Calculated properties

## MgCd2InPd6Si2 (R3m)
HSE03 results
remark: doubtful: the cell and its end members may not have kept one structure
energy of mixing ΔE_mix (reference states: MgCdPd3Si and CdInPd3Si, both in space group R3m): 0.534 meV/atom